interstitial N at the coincidence interface of C54 TiSi2(001) with N-terminated wurtzite AlN(000-1), one solute atom per 0.79 nm², matched at 4:9 surface cells, rotated by 0.1°, AlN strained by 2.5% and 1.9%, with a the shortest axis and c the longest | PBEsol (remark: not checked against measurements; an idealized interface, with no sites tried inside the AlN) | ΔE_seg for the preferred segregation site, vs an interstitial site in bulk TiSi2 (<0 = bound): -2.11 eV